First-principles data

At the r²SCAN+rVV10 level, a wurtzite GaN (0001) slab model (space group P63mc, 7 cation layers, no substrate) (2×2 cell of 35 Å², terminated by 3 OH⁻ (positive face) and 3 H⁺ (negative face), with 1 Ga replaced by Y in the surface cation layer at the negative face) (remark: not checked against measurements) shows a mean change on doping in the bond vectors of cation layer 7 (counted from the polarization's positive face) of 0.21 Å.